Computed values

Q: What does HSE06 on r2SCAN geometries give for a Zn atom (bonded to 5 O; 3.98 Å from the defect) at interstitial H (charge -1; as a hydroxyl; nearest metals In at 2.5 Å, Ga at 2.6 Å, Ga at 2.7 Å, In at 2.8 Å and Ga at 2.9 Å) in amorphous InGaZnO4 (remark: such values missed their lab check; a learned potential made the glass; metals trap two of the electrons, and in HSE06 such forms are almost never as stable as charge +1; the sign means little, as η is near 1)?
A: The QCC C_Q for Zn-67 is -41.4 MHz.